r2SCAN on HSE06 geometries predicts that Wᵢ in 4H-SiC (4H polytype, charge +3, spin 1/2, about Cs symmetry, nucleus: Si with 4 C at 1.83 to 1.99 Å and 1 W at 2.50 Å, 2.5 Å from the atom with the most spin, mean of 2 alike) (remark: the isotropic part lacks core polarization) has a ²⁹Si isotropic hyperfine coupling constant of 13.5 MHz and a ²⁹Si anisotropic HFCC A_aniso (A∥ = A_iso + 2A_aniso) of -1.29 MHz. HSE predicts that Mo on Si's site in diamond cubic Si (space group Fd-3m) (charge -1, spin 1/2, about D2d symmetry, nucleus: Si with 3 Si at 2.35 to 2.36 Å and 1 Mo at 2.41 Å, 2.41 Å from the atom with the most spin, mean of 4 alike) (remark: the isotropic part lacks core polarization) has a ²⁹Si isotropic hyperfine coupling constant of 45.6 MHz and a ²⁹Si anisotropic HFCC A_aniso (A∥ = A_iso + 2A_aniso) of 1.45 MHz. HSE predicts that a nearest-neighbor F_O–F_O pair in alpha-quartz SiO₂ (space group P3₂21) (charge +1, spin 1/2, about C1 symmetry, nucleus: Si with 3 O at 1.59 to 1.60 Å, with the most spin) (remark: this charge is never the stable one; the isotropic part lacks core polarization) has a ²⁹Si isotropic hyperfine coupling constant of -517 MHz and a ²⁹Si anisotropic HFCC A_aniso (A∥ = A_iso + 2A_aniso) of -36.1 MHz. DD-PBE0 on HSE06 geometries predicts that a nearest-neighbor C_N–C_N pair in sinoite (Si₂N₂O) (charge +1, spin 1/2, about C1 symmetry, nucleus: Si with 1 O at 1.61 Å, 2 N at 1.72 Å and 1 C at 1.87 Å, 1.87 Å from the atom with the most spin) (remark: this charge is never the stable one; the isotropic part lacks core polarization) has a ²⁹Si isotropic hyperfine coupling constant of 30.5 MHz and a ²⁹Si anisotropic HFCC A_aniso (A∥ = A_iso + 2A_aniso) of 1.75 MHz. HSE predicts that Y_Si in beta-Si₃N₄ (space group P6₃/m) (charge -2, spin 1/2, about Cs symmetry, nucleus: Si with 4 N at 1.62 to 1.76 Å, 3.07 Å from the atom with the most spin, mean of 2 alike) (remark: this charge is never the stable one; the isotropic part lacks core polarization) has a ²⁹Si isotropic hyperfine coupling constant of -59.1 MHz and a ²⁹Si anisotropic HFCC A_aniso (A∥ = A_iso + 2A_aniso) of -2.57 MHz. HSE gives a nearest-neighbor V_Si–V_Ge pair in zinc-blende Si₀.₅Ge₀.₅ (an ordered alloy, charge +1, spin 1/2, about Cs symmetry, nucleus: Si with 4 Ge at 2.39 to 2.42 Å, 3.94 Å from the atom with the most spin, mean of 2 alike) (remark: the isotropic part lacks core polarization) a ²⁹Si isotropic hyperfine coupling constant of -22.1 MHz and a ²⁹Si anisotropic HFCC A_aniso (A∥ = A_iso + 2A_aniso) of -3.22 MHz.